Simulation summary

substitutional Cl at the O site in amorphous InGaZnO4 quenched at 3 K/ps (averaged over sites) was studied in r2SCAN (remark: a learned potential made the glass; not checked against measurements; a lower hop is often missed; one hop doesn't show how mobile it is; the sites that gave a value needn't be typical), where its lowest single-hop migration barrier of Cl, charge +1 equals 2.11 eV.